Calculated properties

Formula & Space group & Functional & Lowest optical vibration [cm⁻¹] & Highest vibration at Γ, with the longitudinal shift [cm⁻¹] \\
\hline
SnBiSe$_2$Br & No. 12 & r2SCAN+rVV10 & 11 & 179 \\